Calculated properties

compound & space group & system & theory & remark & result \\
\hline
parallel-plate capacitor of wurtzite-type Al$_{0.67}$Sc$_{0.33}$N(0001) with both Mo(110) plates grounded & - & 8 cation planes thick, ordered alloy with zigzag chains of the rarer cation, bcc Mo strained to fit the film, abrupt single-domain model, with Al in place of the metal of the electrode's first plane at its top interface, polarized toward the top interface, at the interface that the polarization points away from & r²SCAN+rVV10 & not checked against measurements; an electrode reconstructed & N(film)–Mo(electrode) contacts per unit interface area 19.3 per nm²; minimum distance between N in the film and Mo in the electrode 2.06 Å; average N–Mo contact length (N in the film, Mo in the electrode) 2.33 Å; Al(film)–Mo(electrode) contacts per unit interface area 13.3 per nm²; minimum distance between Al in the film and Mo in the electrode 2.66 Å; average Al–Mo contact length (Al in the film, Mo in the electrode) 2.92 Å \\
bare TiN(100) & - & reaction Zr(NEtMe)4 → Zr(NEtMe)3* + NEtMe* (dissociative adsorption), 1.16 nm² cell & r²SCAN+rVV10 & not checked against measurements & pre-reaction adsorption energy, negative when bound -3.03 eV; reaction energy ΔE, separated reactants → product -2.47 eV; reaction energy for the lowest-energy site found, from separated reactants to product -2.78 eV \\
ZB GaAs & - & defect pair of O at the As position and Si at the Ga position, charge -1, spin 1/2, about Cs symmetry, nucleus: As with 4 Ga at 2.44 to 2.68 Å, 2.68 Å from the atom with the most spin, mean of 2 alike & r²SCAN on HSE06 geometries & this charge is never the stable one; the isotropic part lacks core polarization; in a test radical the isotropic part was over 25% off the all-electron value & ⁷⁵As isotropic hfcc 296 MHz; axial hyperfine interaction parameter b for ⁷⁵As (where A∥ = a + 2b) 11.4 MHz \\
amorphous In-Ga-Zn oxide (In:Ga:Zn = 1:4:1) & - & O atom (bonded to 1 In and 2 Ga at 1.84 to 2.28 Å), defect-free, quenched sample 4 & r²SCAN with semicore states & such values missed their lab check; a learned potential made the glass & NQCC C_Q for ¹⁷O 5.17 MHz \\
rearranged form of bare β-Si3N4(0001), after adsorbing 6.0 HF per nm² & - & reaction HF(g) → HF(surface, split or whole), 1.50 nm² cell & RPA@PBEsol//r²SCAN+rVV10 & not checked against measurements; a rebuilt layer, which a real surface needn't reach; its edge-sharing tetrahedra may be unusually reactive & integral reaction energy at this coverage, averaged from zero coverage -4.00 eV \\
OH/Si(111) at 1 ML coverage (one OH on every topmost Si) & - & etch step (*Si)3Si(OH) + HF(g) + HF(g) → (*Si)2SiF(OH) + *SiH + HF(g) (HF breaking the Si-Si back bond, with a second HF as the proton's relay), 1.15 nm² cell & rev-vdW-DF2//r²SCAN+rVV10 & r2SCAN+rVV10 missed its lab check on barriers & activation energy from the adsorbed state 1.99 eV; E(TS) − E(separated reactants) 0.37 eV; reverse barrier from the adsorbed products 1.35 eV \\
one N atom on suspended 1H-WS$_2$ monolayer with a closest-spaced top–bottom pair of S vacancies & - & where it lands & HSE06-D3(BJ) on r²SCAN+rVV10 geometries & - & net magnetic moment 1 μB; calculated E$_g$ at Γ (79-atom periodic sheet) 0.93 eV \\
a regular Ge-Si bond near the interface of SiO2 on Ge(001) & - & 0.2 Å into the amorphous SiO2 from interface 2, at a site bonded to 2 Ge + 1 O + 1 Si, Fermi level at the VBM of Ge & HISS & one site in one model; a lower state of another sort isn't counted; not checked against measurements & E$_f$(q = 0) relative to the neutral as-built site 0.00 eV \\
tantalum silicide (TaSi$_2$) & P6$_2$22 & Zr at the Ta position & r2SCAN & not checked against measurements & solution energy of Zr relative to bulk Zr and bulk Ta -0.08 eV \\
adsorbate-free Pd(111) & - & surface Pd atom (bonded to 9 Pd, and to F of the adsorbate; level with the adsorbate-free surface's top heavy atom; one of 6 alike) beside reacted F2 (split into 2 × F (on Pd)), coverage 0.95 per nm² & r²SCAN+rVV10 & other products may be lower & smallest bonded Pd–Pd distance 2.69 Å; max. Pd-Pd bond distance 2.90 Å; length of the Pd-F bond to the adsorbed species 2.24 Å \\
niobium nitride (NbN) & P$\bar{6}$m2 & Ni diffusion via vacancies, on N's site, paired with a vacancy of N & r2SCAN & - & Bader charge of Ni in the lowest-energy configuration -1.07 e; magnetic moment of Ni in the lowest-energy state 0 μB; relaxation volume Ω$_{rel}$ of the lowest-energy state 9.1 Å^3; shortest Ni-Nb distance in the lowest-energy state 2.24 Å; shortest Ni-N distance in the lowest-energy state 2.76 Å \\
IrAl & Pm-3m & Li on Al's site & r2SCAN & - & net Bader charge of lithium 0.85 e; magnetic moment on the Li atom 0 μB; trace of the relaxation volume tensor -3.6 Å^3; nearest Li–Ir separation 2.61 Å; nearest Li–Al separation 2.95 Å \\
amorphous In-Ga-Zn oxide (In:Ga:Zn = 1:3:6) & - & In atom (bonded to 6 O; 3.40 Å from the defect) at interstitial H (charge -1; as a hydroxyl; nearest metals Ga at 2.5 Å, Zn at 2.7 Å, Ga at 2.8 Å, Zn at 2.9 Å and In at 2.9 Å) & LAK on r²SCAN geometries & such values missed their lab check, which had only other elements; a learned potential made the glass; metals trap two of the electrons, and in HSE06 such forms are almost never as stable as charge +1; includes a lasting rearrangement of the glass; the sign means little, as η is near 1 & quadrupole coupling constant C_Q of ¹¹⁵In 86 MHz \\
P on Si's site with added H near the interface of nitrided SiO2 on 4H-SiC(11-20) & - & 2.2 Å into the 4H-SiC from interface 1 & r2SCAN & one site in one model; a metastable level in HSE06; its depth differs with its charge; the same calculation in HSE06 missed its lab check & thermodynamic transition level ε(+2/+1) relative to the 4H-SiC valence band maximum 2.09 eV; thermodynamic transition level ε(+1/0) relative to the 4H-SiC valence band maximum 1.45 eV \\
monoclinic HfO$_2$ & P2$_1$/c & defect pair of Sc at the Hf position and a Cu interstitial, net spin 1 μB at charge +1 and 0 μB at charge 0 & HISS & the host also self-traps holes; such values missed their lab check & E$_{em}$^vert (h⁺ capture, initial q = 0) 1.59 eV; vertical photoionization energy for hole emission from charge state +1 4.91 eV \\
(101)-oriented alpha-cristobalite SiO$_2$ with a silanol number of 4.9 OH/nm2 (all single silanols) & - & reaction O-AlEt2* + H2 → O-AlHEt* + C2H6 (co-reactant's ligand exchange; following O-H* + AlEt3 → O-AlEt2* + C2H6; the grafted Al is bonded to one O and one OH of the surface), 1.63 nm² cell & transition-state theory on HSE06-D3(BJ)//r²SCAN+rVV10 with a ωB97M-V cluster correction & r2SCAN+rVV10 missed its lab check on barriers & log10 reaction rate (s⁻¹ per free site, from the gas, 1 Torr, 100 °C) -18.7; log10 reaction rate (s⁻¹ per free site, from the gas, 1 Torr, 200 °C) -13.7; log10 reaction rate (s⁻¹ per free site, from the gas, 1 Torr, 300 °C) -10.4; log10 reaction rate (s⁻¹ per free site, from the gas, 1 Torr, 400 °C) -8.1 \\
non-crystalline In-Zn oxide of metal composition In:Zn = 5:1 & - & In atom (bonded to 6 O; to 7 O without the defect; 3.50 Å from the defect) at an O vacancy with one H 2.1 Å away (charge -1; as H on metal; the missing O was bonded to 3 In; the metals nearest to the vacant site are In at 1.7 Å, In at 1.8 Å, In at 2.2 Å, In at 3.6 Å and In at 3.9 Å) & HSE06 on r²SCAN geometries & such values missed their lab check, which had only other elements; a learned potential made the glass; the structure isn't a minimum in HSE06; metals trap two of the electrons, and in HSE06 such forms are almost never as stable as charge +1 & quadrupole coupling constant C_Q of ¹¹⁵In 191 MHz \\
aqueous cleavage of the Si-O bond of Si(OH)2-O in the ring Si(OH)2O(SiH2O)2 (a cluster model of strained SiO2) by two HF & - & 3 further explicit waters, etchant at 1 mol/L, its parts already together, associative path & ωB97M-V/C-PCM//B3LYP-D4 & this method missed its lab check & ΔG of the reactant complex vs. separated reactants (25 °C) 35.9 kJ/mol; Gibbs free energy of the first transition state (Si-F bond formation) relative to the separated reactants at 25 °C 65.6 kJ/mol; Gibbs free energy of the intermediate (adduct) relative to the separated reactants at 25 °C 54.1 kJ/mol; free energy of the second transition state (Si–O bond breaking and 3 hydrogen transfers) with respect to the isolated reactants at 25 °C 60.0 kJ/mol; Gibbs free energy change from the separated reactants to the product complex at 25 °C 1.8 kJ/mol \\
periodic (001) heterostructure of alternating BaTiO$_3$ and BaSnO$_3$ perovskite layers & - & 3 and 1 cation planes in turn, stress-free, space group Amm2 & r²SCAN+rVV10 & not checked against measurements & maximum O displacement from the ideal position 0.10 Å \\
4H-SiC & P6$_3$mc & defect pair of S at the C position and antisite Si on the C sublattice, 4H polytype, charge 0, C1 symmetry & PBEsol at r²SCAN's lattice & - & mean separation of the defect's silicon atom from 4 neighbouring silicon atoms 2.153 Å \\
non-crystalline In-Zn oxide of metal composition In:Zn = 1:5 & - & Zn atom (bonded to 4 O at 1.90 to 1.97 Å), defect-free, quenched sample 6 & r²SCAN with semicore states & such values missed their lab check; a learned potential made the glass & ⁶⁷Zn quadrupolar coupling constant C_Q 21.1 MHz \\
film of HfO$_2$ on SiO$_2$-covered Si(110) & - & Si atom (bonded to 3 O at 1.63 to 1.71 Å; 1.5 Å from the defect's centre; 1.1 Å into the amorphous SiO2 from the SiO2/HfO2 interface nearest the channel's upper face) at an O vacancy (charge 0; 0.6 Å into the amorphous SiO2 from the SiO2/HfO2 interface nearest the channel's upper face) in a stack & HSE06 & one small model of the interface & q$_{IAO}$(Si) in the ground state 1.03 e \\
zirconium carbide (ZrC) & Fm$\bar{3}$m & Hf dissolved, rich limits set by the pure elements or spontaneous vacancies, ignoring other compounds & r2SCAN & this method missed its lab check; this route is in doubt & activation energy for Zr-vacancy-mediated diffusion at equilibrium under Zr-rich conditions, referenced to the most stable site 12.35 eV; equilibrium activation energy for diffusion by the Zr vacancy mechanism, relative to its most stable site (C-rich limit) 11.20 eV \\
gaseous Sb(NEtMe)2(OH)⁻ & - & doublet, anion of: bis(ethylmethylamido)(hydroxo)antimony & ωB97X-D3(BJ) & the ion is at best metastable & minimum center–ligand bond length r(Sb–N) 2.052 Å; max. central atom-ligand distance d(Sb-N) 2.194 Å; antimony–oxygen distance 2.171 Å; N–Sb–N angle 85 degrees; narrowest N–Sb–O angle 84 degrees; widest N–Sb–O angle 156 degrees \\
a shorted capacitor of tetragonal (P4mm) PbZr0.5Ti0.5O3 (001) between TiC(001) electrodes & - & 16 cation planes thick, ending in (Zr,Ti)O2 below and PbO above, ordered alloy, rock-salt TiC strained to fit the film, abrupt single-domain model, polarized toward the top interface & RPBE on r²SCAN+rVV10 geometries & not checked against measurements; the electrode is strained by up to 7.7%; carriers spilled into the film in r2SCAN+rVV10, so barriers and fields reflect a pinned band edge, not the interface & out-of-plane electric field E$_{film}$ (negative if opposed to the polarization P) -3.3 MV/cm \\
Rh & Fm$\bar{3}$m & in tension along [211], other stresses relaxed & r2SCAN & - & small-strain Young's modulus 432 GPa \\
non-crystalline In$_2$O$_3$ & - & O atom (bonded to 4 In; 2.63 Å from the defect) at an O vacancy holding one H (charge -1; as H on metal; the missing O was bonded to 4 In; nearest metals In at 1.9 Å, In at 2.2 Å, In at 2.4 Å, In at 2.4 Å and In at 3.4 Å) & LAK on r²SCAN geometries & such values missed their lab check; a learned potential made the glass; it may ionize in a larger cell; metals trap two of the electrons, and in HSE06 such forms are almost never as stable as charge +1; includes a lasting rearrangement of the glass & NQCC C_Q for ¹⁷O -1.31 MHz \\
baddeleyite (ZrO$_2$) & - & Co at the Zr position, charge -2, spin 3/2, about C1 symmetry, nucleus: O with 3 Zr at 2.10 to 2.22 Å and 1 Co at 2.25 Å, 2.25 Å from the atom with the most spin & HSE06 & - & ¹⁷O principal hyperfine coupling constant (smallest in magnitude) -6.37 MHz; oxygen-17 hyperfine interaction tensor eigenvalue with the middle absolute value -6.55 MHz; ¹⁷O HFC principal value A$_{ii}$ (greatest in magnitude) -13.3 MHz; core-polarization contribution to the ¹⁷O isotropic hyperfine coupling constant 1.20 MHz \\
gaseous Ru(SiH2ClO)ClF4 & - & - & ωB97X-D3(BJ) & spin-contaminated; a species has a lower, rearranged form & dipole moment 5.53 D \\
W(110) with one threefold-site O atom per two top-layer W atoms (2×1 periodicity) & - & O atom (in O2Ru; bonded to Ru, and to 2 W of the surface) of reacted RuO4 (split into O2Ru (on W) and 2 × O (on W)), coverage 0.88 per nm² & RPBE ΔSCF on r²SCAN+rVV10 geometries & not checked against measurements; other products may be lower & O 1s binding energy shift relative to O bonded to Ru in gas-phase RuO$_4$ (work function of the adsorbate-free surface added) -4.16 eV \\
gas-phase ligand exchange between Sc(N(CH$_3$)$_2$)3 and SiH$_4$ yielding Sc(N(CH$_3$)$_2$)2(SiH$_3$) and HN(CH$_3$)$_2$ & - & - & ωB97M-V//ωB97X-D3(BJ) & not checked against measurements & ΔH of reaction at 298 K 92.7 kJ/mol; ΔG$_r$ at 1 bar and 100 °C 76.4 kJ/mol; ΔG$_r$ at 1 bar and 200 °C 72.0 kJ/mol; ΔG$_r$ at 1 bar and 300 °C 67.6 kJ/mol; ΔG$_r$ at 1 bar and 400 °C 63.2 kJ/mol \\
SiH$_3$CH$_3$(ads) → SiH$_2$CH$_3$(ads) + H(ads) on Si-terminated RhSi(011), MnP structure with axes b < a < c, at an Rh precoverage of 20.2 nm⁻² & - & 1.58 nm² cell & optB88-vdW//rev-vdW-DF2 & the same calculation in rev-vdW-DF2 missed its lab check on clean surfaces' barriers; the saddle has no imaginary mode on a rigid slab; the saddle is mainly another motion than the bond's breaking; further bonds break past the saddle; it binds differently on the clean surface & ΔE$_a$,app (covered − clean), with gas-phase reference states -0.66 eV \\